formula	symmetry	case	functional	remark	result
Na3BP2	P21/c	B on P's site, site 4e at 0.45 0.06 0.73	DD-RSH-CAM	-	trap level E_t − E_v (+/0) 0.29 eV; trap depth E_c − E_t (+/0) 2.98 eV; trap level E_t − E_v (0/-) 1.82 eV; trap depth E_c − E_t (0/-) 1.45 eV; trap level E_t − E_v (-/2-) 2.46 eV; trap depth E_c − E_t (-/2-) 0.81 eV
LaMnIrGe2	I-4m2	(001) surface plane, outermost layer Ge, subsurface MnIr	DFT-r2SCAN	-	WF 4.62 eV
ScGe	Cmcm	neutral Sc vacancy, Sc-rich	DFT-r2SCAN	-	formation energy of the unrelaxed defect 3.11 eV; change in net magnetisation 0.0 μB
Y4Ti3GeO14	R-3m	nitrogen on the oxygen site (NO), site 18h at 0.14 0.86 0.69	DD-RSH-CAM	-	trap level E_t − E_v (3+/2+) 2.49 eV; trap depth E_c − E_t (3+/2+) 3.21 eV
BiSb3Te6	R-3m	Te migration by the vacancy mechanism, charge: -2, path: the easiest	HSE06 on a learned potential's paths	-	migration energy barrier 0.93 eV
TaPt3	Pmmn	(100) surface plane, outermost layer TaPt3, subsurface TaPt3	DFT-r2SCAN	-	surface energy 2.00 J m⁻²
monoclinic Sr2SiO4	-	iron on the strontium site (FeSr), site 4e at 0.31 0.16 0.08	DFT-HSE06	-	trap level E_t − E_v (-/2-) 5.92 eV; trap depth E_c − E_t (-/2-) 0.42 eV
sapphire (Al2O3)	-	titanium–carbon complex (TiAl–CAl)	DFT-HSE06	C_Al–Ti_Al(-4) has rearranged away from the named sites; the host may rearrange around C_Al–Ti_Al(-4); the host may rearrange around C_Al(-3)	binding energy E_b (energy released on pairing) for Fermi energy at the conduction band edge 1.25 eV